Computed values

C4H6N2Te2Ge in Pmmn, orthorhombic, under 1 GPa pressure | r2SCAN+D3(BJ) | lowest optical phonon at the zone centre (negative if imaginary) 22.63 cm⁻¹
MoCo2CuAl4 in R-3m | MACE-MPA-0 (machine-learned potential) | lowest optical phonon at the zone centre (negative if imaginary) 83.38 cm⁻¹
Rh4AuCd3 in P4/mmm, tetragonal | PET-OMat-S (machine-learned potential) | lowest optical phonon at the zone centre (negative if imaginary) 12.17 cm⁻¹
Cu2ZnZrS4 in Pmn2_1, orthorhombic | PET-OMat-S+D3(BJ) (machine-learned potential) | lowest optical phonon at the zone centre (negative if imaginary) 43.70 cm⁻¹
Ru2CoAl2 in I4/mmm, tetragonal | PET-OMat-S (machine-learned potential) | lowest optical phonon at the zone centre (negative if imaginary) 143.6 cm⁻¹
MnPt4Ni4 in I4/mmm, tetragonal | PET-OMat-S (machine-learned potential) | lowest optical phonon at the zone centre (negative if imaginary) 72.29 cm⁻¹
CaSc2Zn6 in P6/mmm | MACE-MPA-0 (machine-learned potential) | lowest optical phonon at the zone centre (negative if imaginary) 84.10 cm⁻¹
TaVMoGa4 in I-4m2 | PET-OMAD-S (machine-learned potential) | lowest optical phonon at the zone centre (negative if imaginary) 72.63 cm⁻¹
LuBiO4 in P2/c, monoclinic | SevenNet-l3i5 (machine-learned potential) (remark: doubtful) | lowest optical phonon at the zone centre (negative if imaginary) 54.97 cm⁻¹
YSn2 in I4_1/amd, tetragonal | LDA | lowest optical phonon at the zone centre (negative if imaginary) 22.70 cm⁻¹
ordered MgSe0.125Te0.875 in Pmm2, orthorhombic | MACE-MPA-0 (machine-learned potential) | lowest optical phonon at the zone centre (negative if imaginary) 34.69 cm⁻¹
ordered Sn0.5Si0.5P in I-42d, tetragonal | PBEsol | lowest optical phonon at the zone centre (negative if imaginary) 56.79 cm⁻¹